DFT results

Crystal; Case; Functional; Remark; Band centre of the majority-spin Ti d states in the conduction band above the VBM [eV]; Onset of the majority-spin Ti d-derived states in the conduction band above the VBM [eV]; Upper band edge of the majority-channel Ti d states in the conduction band relative to the VBM [eV]; Majority-channel occupation of the conduction-band Ti d level [%]; Share on Ti of the majority-spin Ti d level in the conduction band [%]
InAs (F-43m) with Ti on 3.12% of the In sites (5.6×10²⁰ cm⁻³); periodic array of neutral dopants, at the undoped r2SCAN+rVV10 lattice, site symmetry -42m, no spin-orbit coupling; LAK on r²SCAN geometries; "not checked against measurements; another form is close in energy, and other methods may prefer it"; 1.65; 1.20; 2.39; 0.0; 60